First-principles data

formula & space group & system & theory & remark & result \\
\hline
Ti4W5 & No. 164 & - & PET-OMAD-S (machine-learned potential) & - & shear modulus (Hill average) 34.67 GPa; Young's modulus (Hill average) 97.93 GPa; elastic constant C11 232.2 GPa; elastic constant C12 159.5 GPa; elastic constant C13 157.4 GPa; elastic constant C33 263.3 GPa \\
BeCaO2 & No. 122 & - & r²SCAN & - & shear modulus (Hill average) 56.13 GPa; Young's modulus (Hill average) 148.3 GPa; elastic constant C11 314.1 GPa; elastic constant C12 100.4 GPa; elastic constant C13 102.2 GPa \\
ordered Mg0.25Cd0.5Hg0.25Se & No. 156 & - & GGA-PBEsol & - & shear modulus (Hill average) 14.37 GPa; Young's modulus (Hill average) 39.36 GPa; elastic constant C11 71.50 GPa; elastic constant C12 43.78 GPa; elastic constant C13 36.43 GPa \\
TaCoPtAl5 & No. 25 & - & EAM (force field) & doubtful: it relaxed to a cell whose proportions differ from the given one's by over 8% & shear modulus (Hill average) 34.90 GPa; Young's modulus (Hill average) 95.86 GPa; Poisson's ratio (Hill average) 0.374; longitudinal speed of sound in a polycrystal 4.756 km/s; transverse speed of sound in a polycrystal 2.137 km/s; elastic Debye temperature 287.9 K \\
IrTi4Al5 & No. 123 & - & PET-OMat-S (machine-learned potential) & - & shear modulus (Hill average) 69.95 GPa; Young's modulus (Hill average) 176.0 GPa; elastic constant C11 218.7 GPa; elastic constant C12 57.23 GPa; elastic constant C13 97.25 GPa; elastic constant C33 153.5 GPa \\
Ca4SbSe2Cl & No. 139 & on the lattice of Ca4AsSe2Cl & MACE-MPA-0 (machine-learned potential) & - & shear modulus (Hill average) 31.06 GPa; Young's modulus (Hill average) 77.72 GPa; elastic constant C11 136.0 GPa; elastic constant C12 21.58 GPa; elastic constant C13 19.05 GPa; elastic constant C33 87.47 GPa \\
Co7Au2 & No. 162 & - & SevenNet-l3i5 (machine-learned potential) & - & shear modulus (Hill average) 49.49 GPa; Young's modulus (Hill average) 132.8 GPa; elastic constant C11 224.9 GPa; elastic constant C12 125.1 GPa; elastic constant C13 77.12 GPa; elastic constant C33 250.9 GPa \\
Sr4Zn & No. 139 & - & PET-OMAD-S (machine-learned potential) & - & shear modulus (Hill average) 10.71 GPa; Young's modulus (Hill average) 25.99 GPa; elastic constant C11 36.35 GPa; elastic constant C12 2.48 GPa; elastic constant C13 8.55 GPa; elastic constant C33 24.59 GPa \\
ordered ZnTe0.25S0.25Se0.5 & No. 8 & - & Stillinger-Weber (force field) & - & shear modulus (Hill average) 33.73 GPa; Young's modulus (Hill average) 88.58 GPa; highest zone-centre vibration of the computed cell 420.6 cm⁻¹; energy relative to the Pm order with 62% unlike pairs -8.304 meV/atom; Poisson's ratio (Hill average) 0.313; longitudinal speed of sound in a polycrystal 4.931 km/s \\
Fr3HBr2 & No. 164 & on the lattice of Fr3HCl2 & GGA-PBEsol & - & shear modulus (Hill average) 6.13 GPa; Young's modulus (Hill average) 16.23 GPa; elastic constant C11 21.52 GPa; elastic constant C12 8.98 GPa; elastic constant C13 14.41 GPa \\
CaZrSeO6 & No. 149 & on the lattice of CaZrTeO6 & GGA-PBEsol & - & shear modulus (Hill average) 41.27 GPa; Young's modulus (Hill average) 105.0 GPa; elastic constant C11 200.2 GPa; elastic constant C12 94.00 GPa; elastic constant C13 27.65 GPa \\
K7CuO4 & Imm2 & - & MACE-MPA-0 (machine-learned potential) & doubtful: it relaxed to a cell whose proportions differ from the given one's by over 8% & shear modulus (Hill average) 7.17 GPa; Young's modulus (Hill average) 18.96 GPa; Poisson's ratio (Hill average) 0.323; longitudinal speed of sound in a polycrystal 3.484 km/s; transverse speed of sound in a polycrystal 1.781 km/s; elastic Debye temperature 204.3 K \\
ordered ZnAl1.5Ga0.5Te4 & No. 5 & - & PET-OMAD-S (machine-learned potential) & - & shear modulus (Hill average) 20.36 GPa; Young's modulus (Hill average) 50.54 GPa; Poisson's ratio (Hill average) 0.241; longitudinal speed of sound in a polycrystal 3.392 km/s; transverse speed of sound in a polycrystal 1.982 km/s; elastic Debye temperature 211.1 K \\
Ag2ZnGeSSe3 & No. 8 & - & PET-OMAD-S+D3(BJ) (machine-learned potential) & - & shear modulus (Hill average) 17.36 GPa; Young's modulus (Hill average) 47.84 GPa; Poisson's ratio (Hill average) 0.378; longitudinal speed of sound in a polycrystal 3.930 km/s; transverse speed of sound in a polycrystal 1.739 km/s; elastic Debye temperature 206.9 K \\
TlYbO2 & No. 166 & - & MACE-MPA-0 (machine-learned potential) & doubtful: it relaxed to a cell whose proportions differ from the given one's by over 8% & shear modulus (Hill average) 31.51 GPa; Young's modulus (Hill average) 85.41 GPa; elastic constant C11 158.5 GPa; elastic constant C12 75.75 GPa; elastic constant C13 76.38 GPa; elastic constant C33 120.7 GPa \\
ZrRhAl5 & No. 123 & - & PET-OMAD-S (machine-learned potential) & - & shear modulus (Hill average) 66.86 GPa; Young's modulus (Hill average) 166.7 GPa; elastic constant C11 205.9 GPa; elastic constant C12 48.77 GPa; elastic constant C13 68.04 GPa; elastic constant C33 206.9 GPa \\